Simulation summary

Crystal  System  Functional  Remark  Core-level C 1s binding-energy shift (relative to C bonded to 3 H and C in gaseous Hf(OEt)4) [eV]  Initial-state part of the C 1s shift (relative to C bonded to 3 H and C in gaseous Hf(OEt)4) [eV]  Final-state (screening) part of the C 1s shift (relative to C bonded to 3 H and C in gaseous Hf(OEt)4) [eV]
OH-terminated amorphous SiO2 (4.1 OH nm⁻²)  C atom (in C8H20HfO4; bonded to 3 H and C; C-C 1.52 Å; one of 3 alike) of reacted Hf(OEt)4 (split into C6H15HfO3 (on O) and C2H5O (on Si)), surface concentration Γ = 0.34 nm⁻²  r²SCAN ΔSCF on r²SCAN+rVV10 geometries  not checked against measurements; one small patch, and a learned potential made the glass; the surface is metastable, as it has a lower form; other products may be lower  -0.67  0.06  -0.73